First-principles data

Q: What does hybrid DFT (HSE06) give for the C_O–Y_Zr complex in ordered Hf0.5Zr0.5O2 (Pc) (an ordered alloy, in its lowest form at each charge) (remark: the supercell may bias an open shell's anisotropy; not checked against measurements)?
A: The formation energy shift per percent of tensile biaxial (001) strain, q = +2, at E_F = E_V is -216 meV/% and the rate of change of formation energy with axial tensile strain, stress applied along [100] only, charge +2, electron chemical potential at the valence band maximum is -69 meV/%.

Task: estimate the hybrid DFT (HSE06) result for the Zr_Hf–Cu_i complex in monoclinic HfO2 (P21/c) (in its lowest form at each charge) (remark: the supercell may bias an open shell's anisotropy; not checked against measurements).
Answer: formation energy shift per percent of tensile biaxial (001) strain, q = +2, at E_F = E_V -118 meV/% and rate of change of formation energy with axial tensile strain, stress applied along [100] only, charge +2, electron chemical potential at the valence band maximum -33 meV/%

Q: What does DFT (r2SCAN) give for the Cl_O–Sr_Zr complex in monoclinic ZrO2 (P21/c) (in its lowest form at each charge) (remark: the supercell may bias an open shell's anisotropy; unreliable, as a carrier is only weakly bound; not checked against measurements)?
A: The formation energy shift per percent of tensile biaxial (001) strain, q = -2, at E_F = E_V is -514 meV/% and the rate of change of formation energy with axial tensile strain, stress applied along [100] only, charge -2, electron chemical potential at the valence band maximum is -156 meV/%.